Computed values

Compound	Space group	Method	Volume [Å³/atom]
RhCo3	Pmm2	DFT-PBE	11.9